DFT results

PBEsol run on Lu2Sc3AgSe8 [R3m] finished: electron effective mass = 0.49 electron masses
PBEsol run on BaPt2Cd [R-3m] (remark: without LO-TO splitting) finished: highest zone-center phonon = 193 cm⁻¹